{"formula": "an extra Sn atom in hydrogenated amorphous silicon carbonitride (SiCN:H) with 39% H", "case": "charge 0, mean over cells' lowest sites", "xc": "HSE06 on r2SCAN geometries", "remark": "not checked against measurements; the glass is a bond-switching model", "solution energy relative to a free Sn atom [eV]": -1.65}
{"formula": "bare Cu(111)", "case": "HfCl4 adsorbed on a full inhibitor layer of iodoethane (bound by EtI → C2H5* + I*; 2.7 per nm²), 1.48 nm² cell", "xc": "r2SCAN+rVV10", "remark": "the inhibitors move aside, over an unknown barrier", "shortest chlorine–copper distance, from the molecule to the surface [angstrom]": 2.49, "d_min(Hf_molecule–I_inhibitor) [angstrom]": 3.14, "elevation of the precursor's Hf above the highest non-hydrogen atom of the undisturbed layer [angstrom]": 1.4, "net molecular charge in the adsorbed state (Bader partitioning) [e]": -0.14}
{"formula": "pristine TiN(100)", "case": "Si atom (in C3H9Si; bonded to 3 C, and to N of the surface) of the adsorbed product of the step SiMe3(NMe2) → SiMe3* + NMe2*, surface coverage 0.86 nm⁻²", "xc": "r2SCAN on r2SCAN+rVV10 geometries", "remark": "the product may have lower forms; the hole is probably overscreened in this small cell", "Bader atomic charge q(Si) in the core-hole final state, hole charge counted [e]": 2.08, "increase in the adsorbate's Bader electron population with the core hole (an overestimate of the charge transfer)": 0.69}
{"formula": "dissociative attachment (e + In(SiH3) → SiH3⁻ + In, gas phase)", "xc": "ωB97M-V//ωB97X-D3(BJ)", "remark": "not checked against measurements", "thermochemical threshold at 0 K [eV]": 0.62}
{"formula": "MoSi2 (moly disilicide)", "case": "ledge along [1-10] on the (110)-oriented surface, C11b structure, unreconstructed, one layer high, from the vicinal (2 2 -1) surface with terraces 15.6 Å wide, third lowest-energy edge termination in PBEsol at midway chemical potentials, whose least coordinated atom is Mo with 5 neighbours, with 1 fewer Si atom per period than the crystal and its terraces would have, mean over the Si atoms with 8 neighbours within 3.13 Å", "xc": "DFT (PBEsol)", "outward relaxation perpendicular to the vicinal surface relative to the bulk-terminated position [angstrom]": -0.03, "average bond length change relative to bulk [%]": -0.1}
{"formula": "gaseous Ir(acac)(CO)", "case": "name: (acetylacetonato)(carbonyl)iridium", "xc": "r2SCAN-D4//ωB97X-D3(BJ)", "remark": "not checked against measurements; an electronic state is unsure", "vertical detachment energy of the anion [eV]": 2.26}
{"formula": "InP (indium monophosphide)", "case": "O_P, charge 0, 1 unpaired e⁻, defect conc. 1E20/cm³, temp. 300 K, BTE-RTA", "xc": "PBEsol (partly with r2SCAN force constants) + T-matrix and Boltzmann transport", "remark": "the same calculation in r2SCAN missed its lab check; leaves out scattering by the defect's spin or reorientation", "50% accumulation frequency of the lattice thermal conductivity [THz]": 1.3, "MFP at the 50% point of the phonon thermal conductivity accumulation function [nm]": 510}
{"formula": "amorphous In-Ga-Zn oxide (In:Ga:Zn = 2:1:2)", "case": "Zn atom (bonded to 5 O; 3.01 Å from the defect) at an O vacancy (charge 0; the missing O was bonded to 2 Ga and 1 Zn; nearest metals Ga at 1.4 Å, Ga at 1.7 Å, Zn at 2.0 Å, Zn at 3.0 Å and In at 3.2 Å)", "xc": "r2SCAN meta-GGA", "remark": "not checked against measurements; a learned potential made the glass; with the core hole its sign may differ", "Zn 1s binding energy shift in the initial-state approximation, relative to the Zn mean in the pristine film [eV]": 0.18, "defect-induced initial-state shift in the Zn 1s binding energy of the same atom [eV]": -0.13}
{"formula": "rutile TiO2 with 1 Ti replaced by Al and 1 by P in a supercell of 8 formula units", "case": "lowest-energy arrangement identified, zero stress, space group P1, ideal rutile cell setting with a ≤ b", "xc": "PBEsol on r2SCAN+rVV10 geometries", "remark": "not checked against measurements", "mean Born effective charge Z*aa of Ti [e]": 5.05, "mean Born effective charge Z*bb of Ti [e]": 5.39, "mean Z*cc(Ti) [e]": 6.67, "mean Born effective charge Z*aa of P [e]": 4.44, "mean Born effective charge Z*bb of P [e]": 4.16, "mean Z*cc(P) [e]": 4.44}
{"formula": "ZnO (zinc monoxide)", "case": "V_O-V_O pair, charge +2, atom: O with 4 Zn at 1.89 to 2.03 Å, 3.2 Å from the defect", "xc": "PBEsol ΔSCF on r2SCAN geometries", "remark": "such values missed their lab check", "O 1s core-level shift relative to the perfect crystal [eV]": 0.87}
{"formula": "near-interface H interstitial in Si3N4/Si(001)", "case": "1.0 Å into the Si from interface 1, bonded to 1 N at charge +1, bonded to 1 Si at charge -1, Fermi level at the VBM of Si, against H2 molecules", "xc": "HSE06 hybrid DFT", "remark": "one site in one model; not checked against measurements", "formation energy of the defect with charge q = +1 [eV]": -0.29, "formation energy of the defect with charge q = 0 [eV]": 0.88, "formation energy of the defect with charge q = -1 [eV]": 1.39}
{"formula": "a-In–Ga–Zn–O with cation ratio In:Ga:Zn = 2:1:3", "case": "In atom (bonded to 6 O at 2.08 to 2.41 Å), quenched sample no. 1, free of defects", "xc": "r2SCAN meta-GGA", "remark": "such values missed their lab check, which had only other elements; a learned potential made the glass", "¹¹⁵In C_Q [MHz]": -257, "electric field gradient asymmetry parameter": 0.61}